## AlW4 (space group I4/m)
HISS results
calculated band-gap energy: 0.00 eV

## Mg5Au4Ge (space group P4/mmm)
HISS results
calculated band-gap energy: 0.00 eV

## MgScZr2(1 1 0) (space group Pmm2, #25), t_film = 10.3 Å
HISS results
calculated band-gap energy: 0.00 eV

## ordered Mg0.4Zn0.6S0.8Te0.2(11-20) (space group R3m, #160), t_film = 3.9 Å
r²SCAN+rVV10 results
calculated band-gap energy: 2.98 eV

## NiAs-type AlP (space group P63/mmc), (11-20) surface, 7.2 Å film
DFT (LDA) results
calculated band-gap energy: 0.00 eV
measured: bulk AlP (F-43m): band gap = 2.42 eV (298 K)

## Sc5Ga2N7 (space group C2/m, #12)
DFT-PBEsol results
calculated band-gap energy: 0.67 eV

## Zr5NO2, slab cut parallel to the (110) plane, thickness t ≈ 10 Å (ordered-cell indices), C substitution at the outermost O sites
DFT-HSE06 results
calculated band-gap energy: 0.00 eV

## LaPd2Ga(10-10) (space group P6_3/mmc, #194), t_film = 11.4 Å
DFT-HSE06 results
calculated band-gap energy: 0.00 eV